First-principles data

Crystal & Space group & Case & Functional & Remark & Result \\
\hline
gas-phase dissociative electron attachment e⁻ + Rh(NMe2) → Rh⁻ + NMe2 & - & - & B2GP-PLYP-D3(BJ)//ωB97X-D3(BJ) & not checked against measurements; an atom's spin-orbit lowering may be too small & thermochemical threshold Eth(0 K) 1.23 eV \\
gaseous OsI4 & - & name: osmium tetraiodide & ωB97X-D3(BJ) & - & Hirshfeld partial charge on osmium 0.09 e; Hirshfeld net atomic charge on each iodine -0.02 e \\
the aqueous cleavage of the Si-H bond of Si-H at a corner of a ten-atom cage cut from silicon and capped with H, as on a (111) face (a cluster model of silicon) by HF & - & 3 further explicit waters, etchant at 1 mol/L, direct path with no adduct & r²SCAN-D4/SMD//B3LYP-D4 & this method missed its lab check & G_rel of the reactant complex (RC) at 25 °C, with the infinitely separated reactants set to zero 28.4 kJ/mol; ΔG‡ vs. separated reactants (Si–F formation, Si–H cleavage, 3 H transfers, 25 °C) 107.4 kJ/mol; ΔG of the product complex vs. separated reactants (25 °C) -18.3 kJ/mol \\
Mn at the Σ5 (310)[001] symmetric tilt grain boundary in fcc Cu & - & one solute atom per 0.81 nm² & DFT (r2SCAN) & only its sign was checked against measurements & Rice-Wang change in work of separation per solute atom, solute left in its as-cleaved position (negative if embrittling) 0.41 eV; Δ(2γ_int), solute left at its as-cleaved site 0.08 J m-2 \\
the aqueous reaction H2O + Zn(OH)(OSn(OH)3)(H2O)2 → Sn(OH)4 + Zn(OH)2(H2O)2 & - & undissociated molecules at 1 mol/L in pure water, no explicit solvent & ωB97M-V/C-PCM//B3LYP-D4 & checked against only a few measurements & ΔrG(25 °C) 9.4 kJ/mol \\
Si & - & Cl_Si defect, net spin 1 μB at charge +2 and 0 μB at charge +1 & hybrid DFT (HSE06) & the spin is unsure; may be a broken-symmetry spin state; other motions may carry the capture; such barriers missed their lab check, and real ones can be far lower & Marcus barrier for electron capture in charge state +2 2.43 eV \\
gaseous pentacarbonyliron (Fe(CO)5) & - & O atom (bonded to C; the higher in binding energy of 2 such; one of 2 alike), isolated molecule & HSE06 ΔSCF on r²SCAN+rVV10 geometries & - & vacuum-referenced O 1s core-level binding energy calibrated against one experimental peak 540.36 eV; O 1s BE shift from O with 2 bonded H neighbors in H2O vapor 0.46 eV \\
process e⁻ + NiCl(NH2) → NiCl + NH2⁻ (dissociative attachment, gas phase) & - & - & CCSD(T)//ωB97X-D3(BJ) & not checked against measurements & thermochemical threshold Eth(0 K) 2.57 eV \\
the gas-phase reaction SiH3(NiPr2) → SiH3(NHiPr) + propene & - & - & transition-state theory on r²SCAN-D4//PBE0-D3(BJ) & not checked against measurements & common logarithm of the unimolecular rate coefficient in the high-pressure limit (s⁻¹), 200 °C -16.9; common logarithm of the unimolecular rate coefficient in the high-pressure limit (s⁻¹), 300 °C -11.6; common logarithm of the unimolecular rate coefficient in the high-pressure limit (s⁻¹), 400 °C -7.8 \\
MnP-type NiSi & - & (Cr_Ni + V_Ni) complex, in the lowest form on its migration path & DFT-PBEsol & a rival form or path lies close; not checked against measurements & defect relaxation volume -1.7 Å^3 \\
Al-substituted m-phase Hf0.5Zr0.5O2 (P21/c) with an Al cation fraction of 12.5% and a compensating O-vacancy fraction of 3.12% & - & clamped to the polar phase's (001) plane at -2% biaxial strain, in its own lowest orientation, one quasi-random Hf14Zr14Al4O62 cell & r²SCAN+rVV10 & - & calculated density 7.705 g/cm3; effective polar optical phonon frequency 351 1/cm \\
Pt & Fm-3m & free-standing 1.36 nm thick (111) film, 6 atomic layers, 300 K, current along [1-21] & PBEsol + non-self-consistent spin-orbit coupling & not checked against measurements & width-normalized ballistic conductance 26.0 G₀/nm; Sharvin conductance per unit cross section GSh/A 1.48 ×10¹⁵ S/m²; ratio of ballistic conductance per cross-sectional area to that of the bulk 0.836; relative conductivity σ/σ_bulk (constant-τ approximation, same τ for both) 0.750 \\
low-density amorphous structure of InGaZnO4 at 5.24 grams per cubic centimetre & - & O atom (bonded to 1 In, 1 Ga and 1 Zn; 3.55 Å from the defect) at an O vacancy (charge 0; the missing O was bonded to 2 Ga and 1 Zn; nearest metals Ga at 1.5 Å, Ga at 1.6 Å, Zn at 1.9 Å, Zn at 3.1 Å and Ga at 3.7 Å) & DFT (r2SCAN) & such values missed their lab check; a learned potential made the glass & C_Q(¹⁷O) 4.76 MHz; η (EFG) 0.66 \\
SiO2(101) surface in the α-cristobalite phase with a silanol number of 4.9 OH/nm² (single silanols) & - & etch step (*O)3Si(CH3) + HF(g) → (*O)3SiF + CH4(g) (HF replacing CH3), 1.63 nm² cell & HSE06-D3(BJ)//r²SCAN+rVV10 & r2SCAN+rVV10 missed its lab check on barriers & E_act (adsorbed reactants → TS) 2.23 eV; transition-state energy relative to the separated reactants 1.65 eV; ΔE‡_rev (adsorbed products → TS) 3.02 eV \\
oxygen vacancy in amorphous In–Ga–O (In:Ga = 1:2) & - & mean over samples, Fermi level at the conduction band minimum, against ½O2 & DD-PBE0 & a learned potential made the glass; not checked against measurements & E_f + Em (lowest formation energy, long-range migration barrier), q = +2 4.80 eV \\
Rh at an Ni site in a-Ni50Zr50 & - & mean over sites & PBEsol on r²SCAN geometries & not checked against measurements; a learned potential made the glass; only 1 site gave a value; sites were chosen for an easy hop of the host's atom & Eb(solute–V_Ni), neighbouring pair, positive for attraction -0.10 eV; hopping barrier to a neighbouring vacant Ni site 0.48 eV \\
O-vacancy defect with NH added, near the a-SiO2/a-InGaZnO4 heterointerface & - & 3.3 Å into the amorphous InGaZnO4 from interface 1 & hybrid DFT (HSE06) & one site in one model; the passivant doesn't stay bonded at the defect & net spin magnetic moment in charge state +4 2 μ_B; highest Hirshfeld atomic spin density, on N, q = +4 1.04 μ_B \\
bare amorphous HfO2 & - & full inhibitor layer of (dimethylamino)trimethylsilane (bound by SiMe3(NMe2) → SiC3H9* + C2H6N*), 1.19 nm² cell, 0.8 molecules per nm² & r²SCAN+rVV10 & one more molecule would fit; one patch of a glass that a learned potential made; sensitive to the site & fraction of surface area covered by the molecules' vdW spheres 0.43; widest opening diameter 6.2 Å; mean thickness of the molecular layer, from the surface to each molecule's top atom 3.9 Å \\
monoclinic Ga2O3 & - & Ni_i defect & hybrid DFT (HSE06) & a lower state may be missing; less sure for a partly filled d or f shell; a charge may not be stable; the host's gap may be too narrow; this method missed its lab check & (3+/2+) level relative to the valence band maximum 0.41 eV; (3+/2+) level's depth below the conduction band minimum 3.81 eV \\
Ti5Si3 & P63/mcm, hexagonal & Sn_Si defect & DFT (r2SCAN) & not checked against measurements & solution energy of Sn relative to bulk Sn and bulk Si 1.42 eV \\
amorphous In-Ga-Zn oxide (In:Ga:Zn = 1:1:2) & - & O atom (bonded to 1 In, 2 Ga and 1 Zn at 1.94 to 2.22 Å), defect-free, quenched sample 1 & HSE06 on r²SCAN geometries & such values missed their lab check; a learned potential made the glass & C_Q(¹⁷O) -1.54 MHz \\
tBuNH2 adsorbed on Ir(111), with a quarter layer of O in fcc hollows (2×2) & - & coverage 0.98 per nm², intact & vdW-DF2 & - & min. d(N–Ir), adsorbate N to surface Ir 2.32 Å \\
neutral F loss channel in DEA to gaseous TiF4(OH2) leaving TiF3(OH2)⁻ as a loosely bound complex & - & - & r²SCAN-D4//ωB97X-D3(BJ) & not checked against measurements; a ground state's spin is unsure & thermochemical threshold Eth(0 K) 5.20 eV \\
wurtzite AlN with Zn on 18.8% of the cation sites and compensating vacancies on 6.25% of the N sites & - & stress-free, one quasi-random Al39Zn9N45 cell & DFT (LDA) & - & longitudinal acoustic velocity along c (open circuit) 9.33 km s⁻¹ \\
non-crystalline In–Ga–Zn oxide with [In]:[Ga]:[Zn] = 5:1:3 & - & In atom (bonded to 5 O at 2.04 to 2.40 Å), defect-free, quenched sample 4 & LAK on r²SCAN geometries & such values missed their lab check, which had only other elements; a learned potential made the glass & quadrupole coupling constant C_Q of ¹¹⁵In -291 MHz \\
pre-reaction complex of the gas-phase protolysis TaCl5 + N2H4 → Ta(NH2NH)Cl4 + HCl & - & singlet & r²SCAN-D4//ωB97X-D3(BJ) & not checked against measurements & ΔH_298 with respect to the isolated reactants -123.7 kJ/mol \\
electron-induced breakup of a free Cu(PH3) molecule into atomic copper, the PH3⁺ cation and 2 outgoing electrons & - & - & CCSD(T)//ωB97X-D3(BJ) & not checked against measurements & thermochemical threshold Eth(0 K) 10.29 eV \\
amorphous In-Ga-Zn oxide (In:Ga:Zn = 2:2:1) & - & In atom (bonded to 6 O; to 5 O without the defect; 3.30 Å from the defect) at interstitial H (charge -1; as H on metal; nearest metals Zn at 1.9 Å, In at 1.9 Å, In at 2.1 Å, In at 3.2 Å and In at 3.3 Å) & DFT (r2SCAN) & not checked against measurements; a learned potential made the glass; usually not the lowest form at this charge; without the cell's charged background, about 0.2 eV higher per unit of positive charge; with the core hole its sign may differ & initial-state contribution to the In 1s binding energy shift from the average over In atoms in the defect-free film -0.21 eV; initial-state In 1s core-level binding energy shift relative to the same atom in the defect-free structure -0.17 eV \\
the sublimation In2(C7H13N2)2(Me)4(s) → In2(C7H13N2)2(Me)4(g) (C7H13N2 has SMILES CC(C)[N-]C1=NCCC1) & - & molecular crystal, space group P21/c, 2 formula units per primitive cell, hypothetical packing copied from the Al analogue & r²SCAN+rVV10//rev-vdW-DF2 & the same calculation in rev-vdW-DF2 missed its lab check on differences between like compounds; the real compound may be bridged, and far less volatile & sublimation energy at 0 K without ZPE 146.6 kJ/mol; enthalpy of sublimation at 298 K, estimated as the static sublimation energy minus 2RT 141.7 kJ/mol \\
non-crystalline In–Ga–Zn oxide with [In]:[Ga]:[Zn] = 4:2:3 & - & Zn atom (bonded to 4 O; 2.47 Å from the defect) at interstitial H (charge -1; as a hydroxyl; nearest metals Ga at 2.3 Å, Zn at 2.5 Å, Zn at 2.5 Å, Zn at 2.5 Å and Ga at 2.6 Å) & LAK on r²SCAN geometries & such values missed their lab check; a learned potential made the glass; it may ionize in a larger cell; metals trap two of the electrons, and in HSE06 such forms are almost never as stable as charge +1 & ⁶⁷Zn C_Q -16.2 MHz \\
(CH3)3CN_ads → CH3C(CH2)(CH3)N_ads + H_ads on silicon-terminated Mo3Si(110) & - & - & harmonic transition-state theory on optB88-vdW//rev-vdW-DF2 & the same calculation in rev-vdW-DF2 missed its lab check on barriers & log10 of the rate constant of the forward reaction in s⁻¹ at 200 °C -1.3; log10 of the rate constant of the forward reaction in s⁻¹ at 300 °C 1.1; log10 of the rate constant of the forward reaction in s⁻¹ at 400 °C 2.8; log10 of the reverse rate constant in s⁻¹ at 300 °C, per site at unit coverages 4.2 \\
gas-phase ion-pair formation e⁻ + SeH(OEt) → Se(OEt)⁺ + H⁻ + e⁻ & - & - & B2GP-PLYP-D3(BJ)//ωB97X-D3(BJ) & not checked against measurements & thermochemical threshold Eth(0 K) 10.82 eV \\